With DFT-LDA, we obtain for trigonal CaMg$_{5}$As$_{4}$ (No. 164) a reciprocal of the direction-averaged inverse hole effective mass of 0.206 mₑ, a G$_{VRH}$ of 32.84 GPa, an aggregate Young's modulus Y (VRH) of 83.08 GPa, a single-crystal elastic constant C11 of 109.4 GPa and a single-crystal elastic constant C12 of 47.21 GPa.